Ca2Pt6ZnB (R-3m)
functional: r2SCAN
ε″ (interband, 0.5 eV): 23
ε″ (interband, 0.75 eV): 23
ε″ (interband, 1 eV): 19
ε″ (interband, 1.25 eV): 24
ε″ (interband, 1.5 eV): 29
ε″ (interband, 2 eV): 20